Simulation summary

Formula & Space group & System & Theory & Result \\
\hline
Ag$_2$HfSSe$_2$ & No. 12 & - & HSE06 & calculated minimum direct band gap 1.664 eV; median energy of optical excitations 5.104 eV \\
Ge$_2$H$_{12}$B$_2$N$_2$ & No. 14 & external pressure of 2 GPa & GW (G0W0@PBEsol) & calculated minimum direct band gap 5.574 eV \\
In$_2$B$_2$N$_3$As & No. 44 & - & HSEsol & calculated minimum direct band gap 0.678 eV \\
Cu$_2$GaAlO$_4$ & No. 164 & biaxially strained by +1.6% in the (0001) plane & PBE0 & calculated minimum direct band gap 4.127 eV \\